Computed values

Within r2SCAN, TiHf4N5 (space group I4/mmm) is found to have an average DOS within approximately ±0.2 eV of the Fermi level of 0.336 states/eV per atom.

Zr4HfCN4 (space group R-3m) (+1% biaxial strain parallel to (11-20)) was studied in LDA, where its unit-cell parameter c equals 39.74 Å, its ρ equals 8.549 g cm⁻³, its average nearest-neighbor distance equals 2.261 Å, its shortest bond length from Zr to its first coordination sphere equals 2.262 Å, its longest center-to-vertex distance in the Zr coordination polyhedron equals 2.328 Å and its relative change in the (11-20) interplanar spacing equals -0.660 %.

Within PBE, Ge5SSeTe3 (space group Cm) (uniaxial [010] strain of +2%) is found to have a volume of 26 Å^3/atom.

wurtzite MgO (space group P6_3mc) was studied in PBE0@PBE, where its computed direct band gap equals 5.783 eV. When MgO (Fm-3m) is measured, the band gap is 7.8 eV (direct).